According to r²SCAN, MoB2 (#191) (with the lattice vectors of VB2) (remark: doubtful) has a G_VRH of 246.2 GPa, a polycrystalline Young's modulus (Hill) of 634.4 GPa, a Voigt-Reuss-Hill Poisson ratio ν_VRH of 0.289, a longitudinal wave velocity of the polycrystalline aggregate of 9.933 km/s, a transverse sound velocity v_t of the polycrystalline aggregate of 5.415 km/s and a θ_D from elastic constants of 908.6 K. When unstrained MoB2 (phase not stated) is measured, the Young's modulus is 569 GPa and the Debye temperature is 534 K (calorimetric, low-temperature heat capacity).
At the GGA-PBEsol level, hexagonal Na3Sb (-1% biaxial strain parallel to (0001)) shows a min. optical phonon freq. at Γ (imag. as negative) of 45.63 cm-1.
At the revPBE level, GaBAs2 (#160) (-0.75% biaxial strain parallel to (0001)) shows a strain energy of 1.251 meV atom⁻¹ and an average of the two in-plane principal stresses (tension taken as positive) of -1.365 GPa.
At the PET-OMAD-S (machine-learned potential) level, SrGaSiH (#156) shows a G_VRH of 38.74 GPa, a polycrystalline Young's modulus (Hill) of 93.17 GPa, an elastic stiffness c11 of 132.8 GPa, an elastic stiffness c12 of 36.22 GPa, an elastic stiffness c13 of 25.93 GPa and an elastic stiffness c33 of 62.22 GPa.